First-principles data

Calculations on Ba3Mg3AsP2H3 (space group R3) with TM yield a volume per atom of 21 Å³/atom.
With SG4, we obtain for AgPS (space group Pnma, No. 62) (-2.4% biaxial strain in the (001) plane) a volume per atom of 19 Å³/atom.